DFT results

Task: estimate the optB88-vdW on rev-vdW-DF2 geometries result for an ordered monolayer of the amine C18H39N (R-NH2 → RNH2*, R = octadecyl) on clean gold (111) surface (surface density 4.58 molecules per nm², 1 in each cell) (remark: not checked against measurements; noisy by about 0.05 eV; without the herringbone reconstruction).
Answer: bare-substrate work function 5.46 eV

Q: What does optB88-vdW on rev-vdW-DF2 geometries give for an ordered monolayer of the carboxylic acid C5H10O2 (R-COOH → RCOO* + ½ H2, R = butyl) on bare CoSi2(111), ending in a Si-Co-Si trilayer (surface density 5.47 molecules per nm², 2 in each cell) (remark: not checked against measurements; noisy by about 0.05 eV)?
A: The bare-substrate work function is 5.31 eV.

Q: What does rev-vdW-DF2 give for an ordered monolayer of the carboxylic acid C7H6O2 (R-COOH → RCOO* + ½ H2, R = phenyl) on clean niobium (110) surface (surface density 4.34 molecules per nm², 2 in each cell) (remark: not checked against measurements)?
A: The bare-substrate work function is 4.70 eV.

Q: What does optB88-vdW on rev-vdW-DF2 geometries give for an ordered monolayer of the phosphonic acid C12H11O3P (R-PO(OH)2 → RPO3H* + ½ H2, R = biphenyl-4-yl) on bare Co(0001) (3.81 molecules per nm², 2 per cell) (remark: not checked against measurements; noisy by about 0.05 eV)?
A: The bare-substrate work function is 5.23 eV.

Task: estimate the optB88-vdW on rev-vdW-DF2 geometries result for an ordered monolayer of the thiol C11H25NS (R-SH → RS* + ½ H2, R = 11-aminoundecyl) on clean iridium (111) surface (surface density 3.93 molecules per nm², 1 in each cell) (remark: not checked against measurements; noisy by about 0.05 eV).
Answer: bare-substrate work function 5.76 eV

Q: What does r²SCAN+rVV10 on rev-vdW-DF2 geometries give for an ordered monolayer of the amine C12H27N (R-NH2 → RNH2*, R = dodecyl) on bare Ti(0001) (5.39 molecules per nm², 2 per cell) (remark: not checked against measurements; r2SCAN+rVV10's magnetism here may be an artefact)?
A: The bare-substrate work function is 4.62 eV.

Task: estimate the BEEF-vdW on rev-vdW-DF2 geometries result for an ordered monolayer of the sulfonic acid C6H6O3S (R-SO3H → RSO3* + ½ H2, R = phenyl) on clean aluminum (111) surface (surface density 4.15 molecules per nm², 2 in each cell) (remark: not checked against measurements).
Answer: bare-substrate work function 4.27 eV

Task: estimate the r²SCAN+rVV10 on rev-vdW-DF2 geometries result for an ordered monolayer of the carboxylic acid C13H23F3O2 (R-COOH → RCOO* + ½ H2, R = 12,12,12-trifluorododecyl) on clean tungsten (110) surface (surface density 4.04 molecules per nm², 2 in each cell) (remark: not checked against measurements).
Answer: bare-substrate work function 5.02 eV